Relaxed structures from a DFT study of these cases:
- W on Ga's site with added H near the interface of amorphous Al2O3 on β-Ga2O3(-201)
- W on Ga's site near the interface of amorphous Al2O3 on β-Ga2O3(-201)

They can include metastable forms and reference structures, such as a clean host or a free molecule. Learned potentials proposed many of the starting structures, and made any amorphous part.

A periodic cell (Al48Ga59O162W, net moment 1 μB), relaxed in HSE06:
270
Lattice="10.5862 0 0 0.3246 10.5813 0 0 0 25.3893" pbc="T T T"
Al 0.456 9.927 0.028
Ga 5.967 8.681 0.119
Ga 3.672 6.655 0.217
Ga 7.83 0.139 0.424
Ga 9.871 2.244 0.353
Ga 1.683 4.23 0.444
O 3.372 4.851 0.813
O 5.446 6.938 0.769
O 7.604 9.072 1.026
O 0.985 2.66 1.074
O 0.394 5.509 1.065
O 4.762 9.95 1.105
O 9.59 0.46 1.175
O 3.882 1.904 1.241
O 6.206 4.01 1.157
O 8.39 6.128 1.165
O 6.651 1.429 1.262
O 2.611 7.688 1.289
O 10.49 8.487 1.312
O 1.846 10.421 1.317
O 8.817 3.38 1.413
Ga 6.455 5.885 2.009
Ga 4.341 3.76 2.079
Ga 2.078 1.598 2.23
Ga 1.041 7.187 2.249
Ga 8.693 8.023 2.181
Ga 3.216 9.273 2.164
Ga 5.07 0.791 2.417
Ga 7.272 2.898 2.478
Ga 9.383 4.944 2.475
Ga 10.849 10.106 2.626
O 2.762 3.213 3.147
O 4.938 5.311 3.109
O 7.118 7.361 3.138
O 3.32 0.385 3.297
O 5.509 2.523 3.333
O 9.9 6.713 3.257
O 7.671 4.633 3.357
O 2.081 6.026 3.422
O 4.296 8.182 3.411
O 1.491 8.83 3.408
O 9.258 9.45 3.44
O 0.625 1.077 3.475
O 6.461 10.252 3.504
O 8.33 1.764 3.596
O 10.529 3.925 3.562
Ga 3.79 6.494 3.952
Ga 5.993 8.532 4.009
Ga 7.799 0.1 4.149
Ga 10.013 2.264 4.143
Ga 1.665 4.356 4.065
Ga 9.776 6.874 5.134
Ga 3.216 0.517 5.157
Ga 5.4 2.643 5.193
Ga 7.579 4.763 5.207
Ga 1.405 8.947 5.251
O 4.92 0.953 5.707
O 7.096 3.076 5.747
O 9.286 5.196 5.714
O 0.873 7.269 5.727
O 3.093 9.425 5.737
O 4.252 3.833 5.949
O 1.519 4.48 5.927
O 3.691 6.599 5.856
O 8.632 8.048 5.946
O 5.886 8.699 5.891
O 7.713 0.251 5.988
O 2.089 1.71 5.966
O 9.898 2.382 5.99
O 6.435 5.954 5.954
O 10.822 10.156 5.987
Ga 4.871 5.384 6.943
Ga 4.123 8.348 6.937
Ga 0.53 1.132 6.982
Ga 8.137 2.018 7.004
Ga 2.703 3.251 6.974
Ga 10.315 4.139 6.978
Ga 1.919 6.232 6.955
Ga 7.078 7.485 6.959
Ga 9.257 9.58 6.982
Ga 6.282 10.476 6.964
O 2.539 7.793 7.929
O 9.346 0.776 7.999
O 6.576 1.439 7.989
O 0.947 2.907 7.991
O 8.758 3.564 7.998
O 3.129 5.03 7.982
O 0.361 5.66 7.982
O 5.293 7.122 7.976
O 7.482 9.229 7.98
O 4.74 9.895 7.96
O 1.572 0.063 8.208
O 3.751 2.184 8.201
O 5.916 4.324 8.213
O 8.119 6.419 8.204
O 10.291 8.514 8.213
Ga 3.267 0.499 8.756
Ga 5.435 2.641 8.764
Ga 7.609 4.757 8.778
Ga 9.808 6.842 8.805
Ga 1.397 8.965 8.759
Ga 5.194 7.255 9.849
Ga 7.376 9.357 9.845
Ga 9.247 0.907 9.857
Ga 0.841 3.058 9.854
Ga 2.998 5.176 9.855
O 0.355 1.371 10.391
O 2.548 3.481 10.389
O 6.891 7.677 10.392
O 9.064 9.812 10.397
O 4.689 5.589 10.461
O 1.811 6.394 10.548
O 3.163 0.64 10.615
O 5.368 2.744 10.624
O 7.542 4.859 10.642
O 4.022 8.462 10.579
O 1.256 9.128 10.616
O 6.227 10.545 10.64
O 8.119 2.096 10.678
O 10.304 4.252 10.671
O 9.681 6.991 10.664
Ga 6.535 1.508 11.644
Ga 3.573 2.348 11.592
Ga 5.825 4.51 11.637
Ga 2.429 7.919 11.57
Ga 1.365 0.325 11.655
Ga 8.752 3.666 11.673
Ga 0.339 5.81 11.711
Ga 7.948 6.652 11.694
Ga 10.079 8.773 11.685
Ga 4.669 9.954 11.651
O 2.018 1.873 12.623
O 4.271 3.812 12.631
O 6.407 6.058 12.642
O 10.704 10.341 12.612
O 4.762 1.136 12.711
O 6.987 3.289 12.734
O 8.518 8.209 12.651
O 2.872 9.66 12.655
O 9.173 5.418 12.782
O 0.631 7.581 12.782
O 7.542 0.458 12.875
O 9.815 2.647 12.878
O 1.516 4.839 12.853
O 3.333 6.949 12.868
O 5.657 8.839 12.855
Ga 9.247 0.971 13.351
Ga 0.946 3.159 13.387
Ga 7.331 9.351 13.41
Ga 5.108 7.141 13.454
W 3.42 5.134 13.68
Al 2.782 9.727 14.427
Al 4.653 1.218 14.509
Al 6.849 3.398 14.517
Al 9.126 5.496 14.598
Al 0.55 7.631 14.593
O 6.267 1.79 15.02
O 4.428 10.174 14.95
O 1.283 0.248 15.133
O 8.493 3.89 15.091
O 10.764 5.963 15.139
O 9.087 1.014 15.194
O 0.763 2.971 15.227
O 5.534 4.55 15.163
O 2.149 8.233 15.163
O 7.997 6.679 15.316
O 5.332 7.411 15.32
O 7.254 9.511 15.257
O 3.515 2.333 15.369
O 9.979 8.753 15.403
O 2.898 5.064 15.482
Al 6.402 6.107 15.917
Al 1.822 1.713 16.009
Al 7.296 0.678 16.11
Al 9.618 2.728 16.203
Al 5.553 9.066 16.153
Al 10.496 10.357 16.161
Al 4.037 3.825 16.272
Al 8.45 8.302 16.425
Al 1.293 5.133 16.529
Al 2.32 8.309 16.969
O 5.63 0.125 17.068
O 0.115 1.384 17.109
O 7.959 2.249 17.083
O 10.427 4.164 17.214
O 8.712 10.206 17.23
O 6.745 8.072 17.34
O 3.932 9.042 17.261
O 6.898 5.223 17.355
O 1.48 6.779 17.371
O 1.028 9.466 17.447
O 2.598 1.028 17.538
O 2.589 4.102 17.548
O 9.288 7.183 17.708
O 5.069 3.514 17.752
Al 4.076 0.123 17.916
Al 6.97 3.387 18.116
Al 1.071 0.428 18.28
Al 8.16 5.946 18.337
Al 0.3 7.407 18.704
Al 7.776 0.525 18.814
Al 3.772 4.104 18.82
Al 10.169 4.099 18.948
O 8.417 4.267 18.99
Al 6.607 8.267 19.111
O 6.613 1.902 19.182
O 10.678 5.735 19.571
O 2.088 7.904 19.636
O 4.352 0.436 19.666
O 4.145 5.563 19.703
O 7.447 6.792 19.713
O 4.906 8.336 19.718
O 7.531 9.622 19.703
O 9.117 0.675 19.895
O 0.42 2.871 19.885
O 10.287 8.581 19.922
O 1.142 0.177 19.951
O 3.459 2.915 20.07
Al 3.588 7.182 20.145
Al 5.202 2.05 20.294
Al 1.894 3.052 20.849
Al 1.215 9.106 20.842
Al 4.4 9.71 20.798
Al 10.496 1.262 20.909
Al 9.04 9.595 20.865
O 5.786 3.712 20.98
Al 0.302 5.809 21.319
Al 5.014 5.296 21.366
Al 7.968 6.481 21.385
O 1.641 4.648 21.685
O 9.216 5.221 21.836
O 4.08 6.864 21.822
O 2.901 9.422 21.765
O 8.633 8.014 21.913
O 10.582 10.227 21.917
O 5.398 1.463 21.984
O 1.53 1.805 21.972
O 0.889 7.308 22.007
O 6.396 6.235 22.081
O 5.526 9.316 22.088
O 9.465 2.193 22.245
O 8.133 10.519 22.333
Al 6.15 0.056 22.757
Al 5.59 3.124 22.772
O 4.277 4.406 22.785
Al 5.475 7.644 22.831
Al 8.869 3.721 22.907
Al 9.249 0.631 23.221
Al 2.633 4.752 23.178
O 7.174 3.684 23.498
Al 3.095 9.402 23.556
Al 1.721 1.708 23.691
Al 0.968 7.363 23.736
Al 8.618 8.29 23.66
O 6.91 7.968 23.984
O 3.042 0.523 24.105
O 2.045 3.399 24.152
O 2.185 6.128 24.217
O 9.853 7.035 24.238
O 4.26 8.156 24.191
O 1.519 8.943 24.262
O 0.224 1.015 24.365
O 5.258 2.403 24.413
O 9.733 4.144 24.407
O 9.41 9.715 24.404
O 6.185 10.489 24.506
O 8.252 1.659 24.684
Al 4.479 0.957 25.151
Al 6.807 2.86 25.151
Al 9.577 5.651 25.296

A periodic cell (Al48Ga59O162W, net moment 1 μB), relaxed in HSE06:
270
Lattice="10.5862 0 0 0.3246 10.5813 0 0 0 25.3893" pbc="T T T"
Al 0.47 9.937 0.024
Ga 5.974 8.683 0.117
Ga 3.679 6.656 0.216
Ga 9.878 2.254 0.349
Ga 7.837 0.145 0.416
Ga 1.69 4.234 0.441
O 3.377 4.853 0.815
O 5.45 6.94 0.769
O 7.612 9.076 1.024
O 0.988 2.667 1.075
O 0.403 5.515 1.065
O 4.769 9.951 1.1
O 9.597 0.467 1.172
O 3.888 1.906 1.233
O 6.207 4.013 1.154
O 8.394 6.129 1.159
O 6.654 1.43 1.258
O 2.614 7.689 1.284
O 10.491 8.492 1.31
O 1.851 10.425 1.311
O 8.813 3.383 1.409
Ga 6.452 5.883 2.009
Ga 4.34 3.758 2.075
Ga 2.077 1.597 2.223
Ga 1.039 7.187 2.24
Ga 8.691 8.024 2.179
Ga 3.216 9.274 2.156
Ga 5.068 0.789 2.411
Ga 7.267 2.896 2.473
Ga 9.373 4.946 2.474
Ga 10.843 10.106 2.619
O 2.76 3.21 3.144
O 4.934 5.31 3.109
O 7.114 7.361 3.136
O 3.316 0.383 3.289
O 5.503 2.52 3.328
O 9.89 6.714 3.252
O 7.66 4.633 3.352
O 2.073 6.026 3.416
O 4.288 8.182 3.407
O 1.485 8.83 3.399
O 9.254 9.452 3.44
O 0.622 1.075 3.471
O 6.453 10.249 3.503
O 8.322 1.763 3.593
O 10.522 3.925 3.555
Ga 3.781 6.493 3.944
Ga 5.985 8.53 4.006
Ga 7.79 0.1 4.145
Ga 10.007 2.262 4.132
Ga 1.658 4.354 4.055
Ga 3.193 0.513 5.147
Ga 9.747 6.875 5.126
Ga 5.376 2.637 5.186
Ga 7.555 4.758 5.2
Ga 1.379 8.947 5.237
O 4.894 0.949 5.704
O 7.069 3.074 5.744
O 9.262 5.195 5.701
O 0.846 7.271 5.717
O 3.065 9.425 5.731
O 3.664 6.595 5.849
O 4.226 3.826 5.941
O 1.499 4.477 5.916
O 6.406 5.945 5.944
O 8.595 8.048 5.93
O 5.856 8.693 5.888
O 7.681 0.252 5.986
O 2.065 1.709 5.951
O 9.875 2.379 5.979
O 10.794 10.151 5.984
Ga 4.844 5.374 6.93
Ga 1.891 6.226 6.937
Ga 7.047 7.479 6.949
Ga 4.093 8.344 6.927
Ga 0.5 1.137 6.966
Ga 8.102 2.011 7.001
Ga 2.677 3.243 6.964
Ga 10.289 4.133 6.963
Ga 9.216 9.58 6.97
Ga 6.247 10.475 6.968
O 2.504 7.792 7.919
O 9.312 0.771 7.991
O 6.537 1.44 7.996
O 0.921 2.904 7.979
O 8.728 3.557 7.978
O 3.102 5.024 7.971
O 0.331 5.656 7.957
O 5.257 7.107 7.965
O 7.441 9.225 7.979
O 4.704 9.887 7.958
O 1.544 0.075 8.189
O 3.721 2.18 8.201
O 5.871 4.323 8.225
O 8.083 6.404 8.183
O 10.239 8.502 8.188
Ga 1.338 8.982 8.693
Ga 3.238 0.496 8.759
Ga 5.398 2.639 8.785
Ga 7.579 4.742 8.765
Ga 9.772 6.825 8.787
Ga 0.796 3.047 9.843
Ga 2.951 5.151 9.833
Ga 5.176 7.218 9.831
Ga 7.33 9.343 9.848
Ga 9.201 0.898 9.85
O 0.313 1.359 10.38
O 2.507 3.463 10.388
O 6.856 7.653 10.374
O 9.023 9.799 10.383
O 4.618 5.599 10.512
O 1.737 6.365 10.501
O 3.134 0.625 10.615
O 10.231 4.235 10.616
O 7.493 4.826 10.62
O 9.623 6.969 10.635
O 4.008 8.434 10.561
O 1.203 9.137 10.561
O 8.05 2.075 10.654
O 5.301 2.753 10.654
O 6.177 10.519 10.664
Ga 2.389 7.951 11.38
Ga 1.331 0.311 11.637
Ga 3.534 2.354 11.614
Ga 8.707 3.638 11.647
Ga 6.488 1.497 11.662
Ga 5.803 4.513 11.67
Ga 0.263 5.782 11.716
Ga 7.938 6.629 11.668
Ga 9.993 8.761 11.695
Ga 4.631 9.926 11.676
O 1.988 1.829 12.619
O 8.419 8.208 12.616
O 2.849 9.635 12.624
O 10.675 10.313 12.597
O 4.726 1.159 12.726
O 6.936 3.251 12.741
O 4.154 3.942 12.651
O 6.51 5.986 12.673
O 9.729 2.567 12.841
O 1.358 4.688 12.818
O 9.159 5.366 12.763
O 0.409 7.549 12.784
O 7.485 0.413 12.871
O 2.722 6.933 12.861
O 5.585 8.761 12.881
Ga 9.186 0.901 13.356
Ga 0.84 3.044 13.379
Ga 7.252 9.318 13.428
W 3.276 5.39 13.484
Ga 5.195 7.013 13.556
Al 2.8 9.712 14.404
Al 4.676 1.193 14.532
Al 6.91 3.358 14.538
Al 9.168 5.473 14.58
Al 0.533 7.639 14.573
O 4.444 10.147 14.943
O 6.301 1.751 15.016
O 1.306 0.229 15.13
O 8.562 3.86 15.078
O 0.222 5.955 15.125
O 2.147 8.231 15.147
O 9.092 0.98 15.195
O 0.759 2.915 15.217
O 5.686 4.495 15.25
O 2.92 5.026 15.278
O 8.065 6.645 15.348
O 7.27 9.493 15.272
O 3.546 2.308 15.374
O 5.443 7.375 15.421
O 9.99 8.75 15.422
Al 1.859 1.692 15.996
Al 6.49 6.048 15.964
Al 7.317 0.661 16.124
Al 9.656 2.716 16.209
Al 4.121 3.839 16.177
Al 5.601 9.037 16.197
Al 10.51 10.349 16.173
Al 1.335 5.157 16.49
Al 8.483 8.286 16.455
Al 2.344 8.317 16.947
O 5.647 0.123 17.071
O 0.127 1.366 17.114
O 7.992 2.258 17.076
O 10.503 4.157 17.207
O 3.954 9.04 17.266
O 8.737 10.21 17.251
O 2.697 4.198 17.432
O 6.952 5.231 17.436
O 1.529 6.782 17.356
O 6.819 8.102 17.394
O 2.612 1.029 17.541
O 1.05 9.455 17.456
O 5.117 3.499 17.72
O 9.343 7.178 17.73
Al 4.095 0.126 17.915
Al 7.011 3.393 18.118
Al 1.089 0.422 18.286
Al 8.231 5.946 18.391
Al 0.354 7.417 18.709
Al 7.815 0.529 18.83
Al 3.827 4.125 18.759
Al 10.232 4.096 18.938
O 8.487 4.252 19.008
Al 6.658 8.275 19.148
O 6.653 1.905 19.186
O 10.728 5.735 19.57
O 2.116 7.899 19.641
O 4.374 0.444 19.664
O 4.187 5.569 19.683
O 7.502 6.802 19.749
O 4.943 8.344 19.724
O 7.567 9.638 19.737
O 9.164 0.682 19.899
O 0.477 2.865 19.872
O 10.32 8.581 19.935
O 1.18 0.171 19.956
O 3.489 2.939 20.016
Al 3.626 7.184 20.13
Al 5.229 2.06 20.279
Al 1.946 3.061 20.837
Al 1.248 9.104 20.85
Al 4.427 9.718 20.8
Al 10.542 1.267 20.911
Al 9.079 9.603 20.879
O 5.814 3.716 20.975
Al 0.338 5.813 21.317
Al 5.041 5.299 21.356
Al 8.002 6.49 21.419
O 1.674 4.65 21.682
O 9.253 5.231 21.85
O 4.108 6.864 21.812
O 2.929 9.424 21.768
O 8.663 8.027 21.936
O 10.616 10.236 21.927
O 5.415 1.469 21.974
O 1.578 1.815 21.965
O 0.917 7.31 22.012
O 6.42 6.236 22.092
O 5.553 9.32 22.089
O 9.506 2.204 22.246
O 8.16 10.539 22.334
Al 6.174 0.066 22.752
Al 5.615 3.128 22.762
O 4.299 4.405 22.774
Al 5.495 7.647 22.829
Al 8.898 3.726 22.907
Al 9.276 0.642 23.22
Al 2.658 4.754 23.178
O 7.199 3.689 23.492
Al 3.114 9.407 23.558
Al 1.742 1.715 23.687
Al 0.986 7.367 23.741
Al 8.636 8.296 23.678
O 6.927 7.969 23.991
O 3.061 0.528 24.104
O 2.063 3.404 24.153
O 2.206 6.131 24.217
O 9.873 7.04 24.246
O 4.278 8.161 24.188
O 1.537 8.947 24.264
O 0.244 1.022 24.363
O 5.279 2.41 24.405
O 9.752 4.143 24.416
O 9.427 9.725 24.407
O 6.205 10.495 24.503
O 8.267 1.667 24.682
Al 4.498 0.966 25.144
Al 6.825 2.87 25.146
Al 9.588 5.655 25.298

A periodic cell (Al48Ga59O162W, charge -1), relaxed in HSE06:
270
Lattice="10.5862 0 0 0.3246 10.5813 0 0 0 25.3893" pbc="T T T"
Al 0.456 9.919 0.027
Ga 5.964 8.678 0.113
Ga 3.675 6.642 0.221
Ga 7.828 0.139 0.417
Ga 9.871 2.23 0.353
Ga 1.687 4.216 0.455
O 5.449 6.931 0.74
O 3.38 4.838 0.784
O 0.403 5.501 1.039
O 7.611 9.063 0.995
O 0.987 2.64 1.052
O 6.209 4.006 1.136
O 8.396 6.123 1.14
O 4.764 9.949 1.077
O 9.587 0.455 1.158
O 6.653 1.431 1.23
O 3.885 1.897 1.224
O 2.607 7.69 1.26
O 10.493 8.487 1.287
O 1.843 10.416 1.298
O 8.81 3.38 1.377
Ga 6.457 5.88 1.996
Ga 4.344 3.754 2.07
Ga 2.079 1.59 2.226
Ga 1.044 7.186 2.242
Ga 8.694 8.018 2.171
Ga 3.214 9.267 2.156
Ga 5.066 0.788 2.412
Ga 7.274 2.896 2.468
Ga 9.381 4.943 2.465
Ga 10.849 10.102 2.623
O 2.756 3.214 3.117
O 4.939 5.308 3.083
O 7.118 7.357 3.11
O 9.904 6.71 3.236
O 3.32 0.375 3.281
O 5.512 2.516 3.314
O 7.673 4.628 3.338
O 2.086 6.022 3.401
O 4.297 8.176 3.388
O 1.495 8.824 3.392
O 9.256 9.447 3.417
O 0.625 1.074 3.459
O 10.532 3.918 3.538
O 6.465 10.244 3.479
O 8.334 1.757 3.572
Ga 3.796 6.486 3.951
Ga 5.994 8.524 4.003
Ga 7.798 0.095 4.145
Ga 10.014 2.261 4.143
Ga 1.667 4.354 4.061
Ga 3.218 0.508 5.148
Ga 9.778 6.869 5.122
Ga 5.403 2.636 5.183
Ga 7.583 4.757 5.195
Ga 1.406 8.94 5.242
O 4.921 0.945 5.703
O 7.1 3.07 5.74
O 9.29 5.191 5.711
O 0.876 7.263 5.727
O 3.093 9.418 5.735
O 4.253 3.826 5.94
O 1.515 4.476 5.925
O 6.438 5.949 5.942
O 3.69 6.595 5.856
O 8.637 8.045 5.939
O 5.887 8.697 5.884
O 7.714 0.248 5.983
O 2.09 1.7 5.963
O 9.897 2.378 5.988
O 10.82 10.152 5.974
Ga 4.877 5.375 6.929
Ga 7.082 7.481 6.943
Ga 4.124 8.337 6.933
Ga 0.529 1.122 6.973
Ga 8.137 2.014 7.002
Ga 2.703 3.243 6.962
Ga 10.32 4.136 6.98
Ga 1.922 6.226 6.957
Ga 9.262 9.575 6.973
Ga 6.285 10.467 6.96
O 9.345 0.768 7.999
O 6.58 1.429 7.998
O 0.95 2.896 7.995
O 8.768 3.556 8.013
O 3.133 5.015 7.983
O 0.371 5.652 8.005
O 5.304 7.114 7.974
O 2.551 7.776 7.954
O 7.487 9.221 7.982
O 4.746 9.876 7.972
O 1.557 0.06 8.226
O 3.74 2.188 8.223
O 5.916 4.324 8.225
O 8.111 6.429 8.221
O 10.289 8.524 8.235
Ga 3.263 0.489 8.732
Ga 5.436 2.635 8.756
Ga 7.615 4.757 8.771
Ga 9.807 6.844 8.8
Ga 1.405 8.952 8.776
Ga 9.237 0.908 9.848
Ga 0.837 3.042 9.847
Ga 3.009 5.159 9.843
Ga 5.206 7.242 9.832
Ga 7.381 9.355 9.836
O 0.338 1.366 10.432
O 2.536 3.476 10.441
O 6.887 7.686 10.445
O 9.056 9.821 10.441
O 4.7 5.578 10.471
O 3.152 0.606 10.618
O 5.346 2.756 10.641
O 1.853 6.352 10.647
O 6.229 10.553 10.644
O 8.106 2.104 10.687
O 10.316 4.232 10.719
O 7.551 4.884 10.664
O 9.693 6.992 10.684
O 4.045 8.408 10.663
O 1.274 9.098 10.653
Ga 1.362 0.277 11.644
Ga 6.531 1.51 11.636
Ga 3.568 2.303 11.556
Ga 5.843 4.518 11.597
Ga 4.676 9.955 11.622
Ga 8.744 3.657 11.671
Ga 0.324 5.802 11.705
Ga 7.943 6.65 11.714
Ga 2.46 7.872 11.653
Ga 10.099 8.752 11.675
O 2.027 1.828 12.644
O 4.75 1.169 12.714
O 6.957 3.315 12.748
O 4.252 3.847 12.656
O 6.361 6.054 12.701
O 8.549 8.188 12.696
O 2.889 9.61 12.689
O 10.72 10.301 12.66
O 9.165 5.423 12.807
O 0.684 7.551 12.812
O 7.533 0.479 12.899
O 9.766 2.624 12.906
O 1.46 4.778 12.921
O 5.689 8.925 12.879
O 3.438 6.814 12.956
Ga 9.247 0.936 13.358
Ga 0.897 3.064 13.388
Ga 5.171 7.257 13.426
Ga 7.382 9.367 13.42
W 3.273 4.975 13.682
Al 2.775 9.75 14.446
Al 4.646 1.244 14.5
Al 6.851 3.415 14.527
Al 9.123 5.507 14.611
Al 0.55 7.647 14.611
O 6.255 1.809 15.04
O 4.42 10.207 14.973
O 8.493 3.903 15.114
O 1.278 0.271 15.152
O 9.081 1.017 15.209
O 0.749 2.983 15.242
O 5.552 4.57 15.199
O 10.759 5.978 15.165
O 2.148 8.252 15.185
O 3.498 2.391 15.34
O 8.001 6.694 15.335
O 5.316 7.402 15.295
O 7.254 9.514 15.271
O 9.98 8.764 15.422
O 2.882 5.164 15.464
Al 6.41 6.128 15.937
Al 1.816 1.738 16.02
Al 7.292 0.687 16.117
Al 9.61 2.737 16.213
Al 5.548 9.076 16.15
Al 10.49 10.372 16.179
Al 4.066 3.86 16.253
Al 8.448 8.313 16.434
Al 1.262 5.17 16.553
Al 2.313 8.329 16.988
O 5.634 0.127 17.079
O 0.111 1.404 17.125
O 7.958 2.258 17.094
O 10.425 4.179 17.232
O 8.709 10.212 17.238
O 6.725 8.062 17.332
O 3.93 9.052 17.26
O 6.896 5.236 17.375
O 1.469 6.8 17.384
O 2.602 1.051 17.537
O 2.607 4.139 17.503
O 1.028 9.49 17.456
O 5.067 3.521 17.747
O 9.283 7.194 17.72
Al 4.076 0.133 17.916
Al 6.967 3.396 18.126
Al 1.071 0.451 18.29
Al 8.162 5.953 18.352
Al 0.294 7.419 18.721
Al 7.776 0.533 18.818
Al 3.766 4.113 18.807
Al 10.163 4.106 18.966
O 8.414 4.272 19.003
Al 6.6 8.274 19.11
O 6.608 1.907 19.18
O 10.676 5.745 19.576
O 2.084 7.918 19.627
O 4.345 0.446 19.661
O 4.133 5.574 19.686
O 7.442 6.805 19.717
O 4.897 8.347 19.703
O 7.53 9.627 19.695
O 9.124 0.685 19.884
O 0.426 2.877 19.88
O 10.283 8.595 19.924
O 1.15 0.185 19.955
O 3.444 2.923 20.049
Al 3.583 7.193 20.139
Al 5.194 2.059 20.288
Al 4.4 9.718 20.796
Al 10.498 1.266 20.915
Al 1.893 3.061 20.856
Al 1.212 9.113 20.853
Al 9.037 9.606 20.872
O 5.775 3.72 20.957
Al 0.298 5.818 21.328
Al 5.007 5.303 21.357
Al 7.963 6.492 21.392
O 1.638 4.657 21.683
O 9.21 5.227 21.822
O 4.082 6.87 21.806
O 2.905 9.426 21.759
O 8.632 8.023 21.914
O 10.583 10.233 21.91
O 5.391 1.468 21.968
O 1.532 1.81 21.971
O 0.889 7.323 21.996
O 6.389 6.236 22.074
O 5.545 9.317 22.06
O 9.467 2.198 22.227
O 8.134 10.542 22.305
Al 6.153 0.063 22.744
Al 5.586 3.125 22.767
O 4.27 4.403 22.765
Al 5.475 7.654 22.827
Al 8.867 3.721 22.898
Al 9.245 0.64 23.224
Al 2.631 4.752 23.184
O 7.172 3.682 23.477
Al 3.096 9.409 23.557
Al 1.721 1.71 23.695
Al 0.973 7.367 23.733
Al 8.62 8.281 23.67
O 6.91 7.966 23.969
O 3.046 0.528 24.09
O 2.045 3.398 24.145
O 2.194 6.141 24.192
O 9.859 7.029 24.22
O 4.266 8.172 24.166
O 1.518 8.95 24.243
O 0.222 1.012 24.348
O 5.261 2.4 24.397
O 9.739 4.15 24.376
O 9.411 9.713 24.383
O 6.187 10.489 24.483
O 8.256 1.652 24.655
Al 4.486 0.951 25.146
Al 6.811 2.855 25.148
Al 9.585 5.642 25.284
